Calculated properties

Crystal & Space group & Theory & Frequency of the lowest Γ-point optical mode (negative values denote imaginary frequencies) [1/cm] \\
\hline
CsNa$_2$TaSe$_4$ & I-42m & PET-MAD-S 1.6+D3(BJ) (machine-learned potential) & 37.64 \\
Au3PO4 & I-42m & SevenNet-0 (machine-learned potential) & -114.3 \\